Simulation summary

HfTiPd (P4/nmm), on the lattice of HfTiCu
functional: vdW-DF-cx
density of electronic states g(E) within roughly 0.2 eV on either side of the Fermi level: 0.841 states/eV per atom

Ag₂Zn (I4/mmm), (100)-plane biaxial strain: +2.4%
functional: LAK
density of electronic states g(E) within roughly 0.2 eV on either side of the Fermi level: 0.272 states/eV per atom
⟨vF⟩: 12.06 10⁵ m/s

Nb2W2VC5 (P3m1)
functional: hybrid DFT (HSE06)
density of electronic states g(E) within roughly 0.2 eV on either side of the Fermi level: 0.452 states/eV per atom

Nb₄Mo (I4/m), (001)-plane biaxial strain: +0.5%
functional: hybrid DFT (HSE06)
density of electronic states g(E) within roughly 0.2 eV on either side of the Fermi level: 0.923 states/eV per atom

BaYZn₄ (Immm), cell parameters taken from CaYZn₄
functional: r2SCAN+SOC
density of electronic states g(E) within roughly 0.2 eV on either side of the Fermi level: 0.760 states/eV per atom

PtTe (R-3m), +2.4% uniaxial strain along [1-100], other dimensions held
functional: rev-vdW-DF2
density of electronic states g(E) within roughly 0.2 eV on either side of the Fermi level: 0.519 states/eV per atom
⟨vF⟩: 7.033 10⁵ m/s
total energy per atom referenced to zero strain: 5.675 meV atom⁻¹
uniaxial stress σ (positive in tension): 2.977 GPa

PtGe₂ (Pnnm), (001)-plane biaxial strain: +2%
functional: TASK
density of electronic states g(E) within roughly 0.2 eV on either side of the Fermi level: 0.329 states/eV per atom

ScGe₂ (Cmcm)
functional: MS1
density of electronic states g(E) within roughly 0.2 eV on either side of the Fermi level: 0.388 states/eV per atom

ZrNi₂Cu (P4/mmm)
functional: OFR2
density of electronic states g(E) within roughly 0.2 eV on either side of the Fermi level: 0.329 states/eV per atom
⟨vF⟩: 4.924 10⁵ m/s

WMoRu₂ (P4/mmm)
functional: hybrid DFT (HSE06)
density of electronic states g(E) within roughly 0.2 eV on either side of the Fermi level: 0.755 states/eV per atom
⟨vF⟩: 7.487 10⁵ m/s

BaLaPd₂P₂ (P3̄m1)
functional: HSEsol+SOC
density of electronic states g(E) within roughly 0.2 eV on either side of the Fermi level: 0.207 states/eV per atom

Ba₂LuPdO₆ (Fm3̄m)
functional: rev-vdW-DF2
density of electronic states g(E) within roughly 0.2 eV on either side of the Fermi level: 0.951 states/eV per atom

PdTeSe (Pmn2₁)
functional: DFT (PBEsol)
density of electronic states g(E) within roughly 0.2 eV on either side of the Fermi level: 0.532 states/eV per atom
ħω_p (directional average): 3.740 eV
bulk resistivity × MFP, directional mean: 18.59 10⁻¹⁶ Ω m²
relative energy E_rel (reference: P3m1 structure): 59.93 meV atom⁻¹

Rh2PdAl (P4/mmm)
functional: hybrid DFT (HSE06)
density of electronic states g(E) within roughly 0.2 eV on either side of the Fermi level: 0.512 states/eV per atom
⟨vF⟩: 5.805 10⁵ m/s
shear modulus (VRH average): 81.77 GPa
Young's modulus (Voigt–Reuss–Hill average): 218.6 GPa
second-order elastic constant C11: 302.2 GPa
second-order elastic constant C12: 160.0 GPa

WRuRhPt (Pmmm)
functional: r2SCAN+SOC
density of electronic states g(E) within roughly 0.2 eV on either side of the Fermi level: 0.749 states/eV per atom
⟨vF⟩: 3.842 10⁵ m/s

Y₂LuAlO (P4/mmm)
functional: vdW-DF2
density of electronic states g(E) within roughly 0.2 eV on either side of the Fermi level: 0.672 states/eV per atom

BaPd₃Ga₂ (P6/mmm)
functional: DFT (LDA)
density of electronic states g(E) within roughly 0.2 eV on either side of the Fermi level: 0.260 states/eV per atom

Sr₂MnO₂Cl₂ (I4/mmm)
functional: PBEsol+SOC
density of electronic states g(E) within roughly 0.2 eV on either side of the Fermi level: 0.304 states/eV per atom
largest single-site spin moment (m_max): 4.067 μB
highest atom-resolved orbital moment mL in absolute value: 0.008 μB

TaAuCo (P63/mmc)
functional: DFT (PBEsol)
remark: doubtful
density of electronic states g(E) within roughly 0.2 eV on either side of the Fermi level: 0.767 states/eV per atom

TiMnMo (Imma)
functional: PBEsol+SOC
density of electronic states g(E) within roughly 0.2 eV on either side of the Fermi level: 0.799 states/eV per atom
largest single-site spin moment (m_max): 1.256 μB
highest atom-resolved orbital moment mL in absolute value: 0.006 μB

rock-salt GaSb
functional: r2SCAN+rVV10
density of electronic states g(E) within roughly 0.2 eV on either side of the Fermi level: 0.523 states/eV per atom
⟨vF⟩: 11.73 10⁵ m/s

Mo₃WN₂ (Pmm2)
functional: DFT (LDA)
density of electronic states g(E) within roughly 0.2 eV on either side of the Fermi level: 0.375 states/eV per atom

LaGaSi₂ (P3̄m1), cell parameters taken from LaAlSi₂
functional: DFT (PBEsol)
density of electronic states g(E) within roughly 0.2 eV on either side of the Fermi level: 0.412 states/eV per atom

Ti₂Sn (P6₃/mmc), under an applied pressure of 8 GPa
functional: DFT (PBEsol)
remark: doubtful: the average over energy may be far from the value at the Fermi level itself, and can even change the other way
density of electronic states g(E) within roughly 0.2 eV on either side of the Fermi level: 0.538 states/eV per atom